Computed values

IrSi2 (space group I4/mcm) by PBEsol => electronic density of states near the Fermi level (within about 0.2 eV) 0.288 states/eV per atom, polycrystalline shear modulus in the Voigt-Reuss-Hill approximation 83.01 GPa, VRH Young's modulus 220.7 GPa, elastic constant C11 389.4 GPa, elastic constant C12 140.9 GPa, elastic constant C13 111.2 GPa
ZrNbCSi (space group P-3m1) by PBEsol => electronic density of states near the Fermi level (within about 0.2 eV) 0.379 states/eV per atom, polycrystalline shear modulus in the Voigt-Reuss-Hill approximation 110.4 GPa, VRH Young's modulus 277.0 GPa, elastic constant C11 295.4 GPa, elastic constant C12 117.1 GPa, elastic constant C13 140.1 GPa
Ba2PtCuN (space group P4/mmm) by HSE06 => electronic density of states near the Fermi level (within about 0.2 eV) 0.273 states/eV per atom
PtPbS2Se (space group C2/m) by rVV10 => electronic density of states near the Fermi level (within about 0.2 eV) 0.095 states/eV per atom
Cu2GeTe3 (space group Imm2) by optB88-vdW => electronic density of states near the Fermi level (within about 0.2 eV) 0.184 states/eV per atom
Y2Ag2ZnHgGa4 (space group C222) by LDA => electronic density of states near the Fermi level (within about 0.2 eV) 0.328 states/eV per atom
Ca2Pt3Zn (space group R-3m) by optB86b-vdW => electronic density of states near the Fermi level (within about 0.2 eV) 0.320 states/eV per atom
AuB (space group P-3m1), on the lattice of PtB by r2SCAN => electronic density of states near the Fermi level (within about 0.2 eV) 0.429 states/eV per atom, Fermi-surface average of v_F 6.811 10⁵ m/s
IrSi (space group P4/nmm) by r2SCAN => electronic density of states near the Fermi level (within about 0.2 eV) 0.557 states/eV per atom, Fermi-surface average of v_F 5.485 10⁵ m/s
V4InGeN2 (space group P-6m2) by MS-B86bl => electronic density of states near the Fermi level (within about 0.2 eV) 0.779 states/eV per atom
BaMgAg2Al (space group I-4m2) by HSE06 => electronic density of states near the Fermi level (within about 0.2 eV) 0.447 states/eV per atom
InGa3AsSb3 (space group Cm) by HSE06 => electronic density of states near the Fermi level (within about 0.2 eV) 0.352 states/eV per atom
TiGaB (space group P-6m2), +1% biaxial strain in the (0001) plane by r2SCAN => electronic density of states near the Fermi level (within about 0.2 eV) 0.154 states/eV per atom, Fermi-surface average of v_F 3.224 10⁵ m/s, strain-induced change in total energy 3.409 meV/atom, mean in-plane stress (negative in compression) 4.314 GPa
NiAs-type NbS (space group P63/mmc), started as NiAs type by r2SCAN => electronic density of states near the Fermi level (within about 0.2 eV) 0.650 states/eV per atom, Fermi-surface average of v_F 5.362 10⁵ m/s, orientationally averaged unscreened plasma frequency 6.325 eV, in-plane Drude plasma frequency 6.452 eV, intraband plasma frequency ω_p (E ∥ c) 6.062 eV, ρ × λ (directional average) 7.885 10⁻¹⁶ Ω m²
CeTeCl (space group P4/nmm) by PBEsol+U => electronic density of states near the Fermi level (within about 0.2 eV) 1.748 states/eV per atom, spin polarization ratio near the Fermi energy 99.68 %, maximum site-projected spin moment 0.989 μ_B
MnZn5 (space group Cmmm) by r2SCAN => electronic density of states near the Fermi level (within about 0.2 eV) 0.298 states/eV per atom, spin polarization ratio near the Fermi energy -27.20 %, maximum site-projected spin moment 3.659 μ_B
YCoSi (space group P4/nmm) by r²SCAN+SOC => electronic density of states near the Fermi level (within about 0.2 eV) 0.529 states/eV per atom, maximum site-projected spin moment 0.175 μ_B, magnitude of the largest atomic orbital magnetic moment 0.003 μ_B
LaFe2Ge2 (space group I4/mmm) by HSE06 => electronic density of states near the Fermi level (within about 0.2 eV) 0.310 states/eV per atom
Hf3Pt2Au (space group P4/mmm) by OFR2 => electronic density of states near the Fermi level (within about 0.2 eV) 0.805 states/eV per atom
WTaGeSi3 (space group Cm) by LDA => electronic density of states near the Fermi level (within about 0.2 eV) 0.240 states/eV per atom
Cr3Si-type V3Ge, -1.5% uniaxial strain along [001] by TM => electronic density of states near the Fermi level (within about 0.2 eV) 1.452 states/eV per atom, strain-induced change in total energy 2.406 meV/atom, uniaxial stress (tension positive) -4.285 GPa
PtCd3 (space group P4/mmm) by r2SCAN => electronic density of states near the Fermi level (within about 0.2 eV) 0.312 states/eV per atom, polycrystalline shear modulus in the Voigt-Reuss-Hill approximation 14.79 GPa, VRH Young's modulus 41.91 GPa, elastic constant C11 102.0 GPa, elastic constant C12 70.46 GPa, elastic constant C13 79.11 GPa
TaRu3 (space group I4/mmm) by r2SCAN => electronic density of states near the Fermi level (within about 0.2 eV) 0.970 states/eV per atom, Fermi-surface average of v_F 4.720 10⁵ m/s, orientationally averaged unscreened plasma frequency 6.927 eV, in-plane Drude plasma frequency 6.896 eV, intraband plasma frequency ω_p (E ∥ c) 6.989 eV, ρ × λ (directional average) 5.880 10⁻¹⁶ Ω m²
TaHfRu6 (space group P4/mmm) by HSE06 => electronic density of states near the Fermi level (within about 0.2 eV) 0.937 states/eV per atom